{"formula": "half-Heusler TiIrAs", "case": "+1% biaxial strain in the (001) plane, other dimensions held", "xc": "PBE0", "theoretical band gap [eV]": 2.04}
{"formula": "orthorhombic Ti4Pt4Ge3Si", "sg": "Pmm2", "xc": "mTASK", "theoretical band gap [eV]": 1.43}